DFT results

r2SCAN run on rutile-type nickel(II) fluoride, Cu on the Ni site, 1 out of 8 finished: unit cell dimension a = 4.629 angstrom, c-axis lattice parameter = 3.087 angstrom, average distance from the dopant site to its 6 nearest neighbors = 2.026 angstrom, volumetric strain based on volume per atom = -0.042 %
HSE06 run on Rb₂RhCo₂S₄ (Fmmm, no. 69), Ir on the Co site, 1 out of 8 finished: unit cell dimension a = 5.839 angstrom, lattice constant b = 10.16 angstrom, c-axis lattice parameter = 14.32 angstrom, average distance from the dopant site to its 4 nearest neighbors = 2.320 angstrom, volumetric strain based on volume per atom = 0.716 %
r2SCAN run on La₂RhAl₄Ge₂ (C2/m, no. 12) finished: unit cell dimension a = 6.088 angstrom, lattice constant b = 6.088 angstrom, c-axis lattice parameter = 10.59 angstrom
r2SCAN run on Ni₄AuS₈ (F4̄3m, no. 216), Fe on the Au site, 1 out of 4 finished: unit cell dimension a = 9.569 angstrom, average distance from the dopant site to its 4 nearest neighbors = 2.083 angstrom, volumetric strain based on volume per atom = -2.102 %
PBEsol run on TaMo2CrN2 (P4mm), W substituting for Ta, 1 in 4 finished: unit cell dimension a = 3.015 angstrom, c-axis lattice parameter = 7.582 angstrom, average distance from the dopant site to its 5 nearest neighbors = 2.136 angstrom, volumetric strain based on volume per atom = -0.657 %
r2SCAN run on tungsten diarsenide (C2/m, no. 12), Zn on the W site, 1 out of 12 finished: unit cell dimension a = 9.146 angstrom, lattice constant b = 3.373 angstrom, c-axis lattice parameter = 7.688 angstrom, average distance from the dopant site to its 11 nearest neighbors = 2.867 angstrom, volumetric strain based on volume per atom = 0.927 %
r2SCAN run on Ga₈P₃As₄Sb (Pm, no. 6) finished: unit cell dimension a = 6.920 angstrom, lattice constant b = 3.991 angstrom, c-axis lattice parameter = 13.23 angstrom
r2SCAN run on V₂CrB₆ (P6/mmm, no. 191) finished: unit cell dimension a = 5.153 angstrom, c-axis lattice parameter = 3.038 angstrom
r²SCAN+D3(BJ) run on antimony(III) telluride (C2/m, no. 12) finished: unit cell dimension a = 7.416 angstrom, lattice constant b = 4.280 angstrom, c-axis lattice parameter = 10.61 angstrom, calculated density = 6.354 g cm⁻³, nearest-neighbor distance averaged over all atoms = 3.031 angstrom, Sb–neighbour distance averaged over the 6 closest atoms = 3.080 angstrom [expt.: Sb2Te3 (R-3m): density = 6.5 g/cm³ (300 K)]
r2SCAN run on HfZr4C5 (C2/m), W substituting for Zr (site 1 of 2), 1 in 12 finished: unit cell dimension a = 5.717 angstrom, lattice constant b = 3.300 angstrom, c-axis lattice parameter = 13.61 angstrom, average distance from the dopant site to its 6 nearest neighbors = 2.246 angstrom, volumetric strain based on volume per atom = -1.852 %
r2SCAN run on La₂Ni₂O₅ (C2/c, no. 15), Au on the Ni site (6-fold site), 1 out of 8 finished: unit cell dimension a = 7.659 angstrom, lattice constant b = 7.770 angstrom, c-axis lattice parameter = 7.872 angstrom, average distance from the dopant site to its 6 nearest neighbors = 2.535 angstrom, volumetric strain based on volume per atom = 2.789 %
r2SCAN run on CsYZnTe₃ (Cmcm, no. 63), Ca on the Y site, 1 out of 6 finished: unit cell dimension a = 4.372 angstrom, lattice constant b = 17.21 angstrom, c-axis lattice parameter = 11.78 angstrom, average distance from the dopant site to its 6 nearest neighbors = 3.154 angstrom, volumetric strain based on volume per atom = -0.060 %
HSE06+D3 run on GaSeF (Pnnm, no. 58) finished: unit cell dimension a = 5.246 angstrom, lattice constant b = 12.02 angstrom, c-axis lattice parameter = 3.795 angstrom, calculated density = 4.652 g cm⁻³, nearest-neighbor distance averaged over all atoms = 1.993 angstrom, average interlayer distance d = 6.012 angstrom
r2SCAN run on ScAgZnAl (F-43m) finished: unit cell dimension a = 6.466 angstrom, calculated density = 6.024 g cm⁻³, nearest-neighbor distance averaged over all atoms = 2.800 angstrom, shortest interatomic distance d_min = 2.800 angstrom
r2SCAN run on Ti₃SnC (C2/m, no. 12) finished: unit cell dimension a = 8.388 angstrom, lattice constant b = 8.387 angstrom, c-axis lattice parameter = 4.306 angstrom
r2SCAN run on Ti3Ir2Sn3 (P-62m), Sc substituting for Ti, 1 in 9 finished: unit cell dimension a = 7.421 angstrom, c-axis lattice parameter = 3.022 angstrom, average distance from the dopant site to its 12 nearest neighbors = 2.940 angstrom, volumetric strain based on volume per atom = 1.212 %
r2SCAN run on In₄Al₂P₅Sb (P1, no. 1) finished: unit cell dimension a = 4.156 angstrom, lattice constant b = 7.184 angstrom, c-axis lattice parameter = 10.95 angstrom
HSE06 run on K3F2Br (Immm) finished: unit cell dimension a = 4.343 angstrom, lattice constant b = 5.283 angstrom, c-axis lattice parameter = 13.56 angstrom, calculated density = 2.511 g cm⁻³, nearest-neighbor distance averaged over all atoms = 2.726 angstrom, shortest interatomic distance d_min = 2.575 angstrom
HSE06 run on CuInSiTe4 (I-4) finished: unit cell dimension a = 6.277 angstrom, c-axis lattice parameter = 11.32 angstrom
r2SCAN run on Y₅Ir₄Pd (P4/mmm, no. 123) finished: unit cell dimension a = 3.387 angstrom, c-axis lattice parameter = 17.64 angstrom
r²SCAN+D3(BJ) run on NbVO₅ (C2/m, no. 12), Mo on the Nb site, 1 out of 6 (remark: doubtful: a label or description may not fit the structure that was computed) finished: unit cell dimension a = 9.916 angstrom, lattice constant b = 3.691 angstrom, c-axis lattice parameter = 10.92 angstrom
r2SCAN run on Sc₃TaNb₂C₆ (C2/m, no. 12) finished: unit cell dimension a = 5.541 angstrom, lattice constant b = 9.597 angstrom, c-axis lattice parameter = 5.615 angstrom, calculated density = 6.759 g cm⁻³, nearest-neighbor distance averaged over all atoms = 2.247 angstrom, conventional-cell β = 109.2 °
r2SCAN run on MgRh₂ (Fd3̄m, no. 227), Ir on the Rh site, 1 out of 16 finished: unit cell dimension a = 7.242 angstrom, average distance from the dopant site to its 6 nearest neighbors = 2.557 angstrom, volumetric strain based on volume per atom = 0.209 %
PBEsol run on MoNi₂ (P6/mmm, no. 191) finished: unit cell dimension a = 4.049 angstrom, c-axis lattice parameter = 2.504 angstrom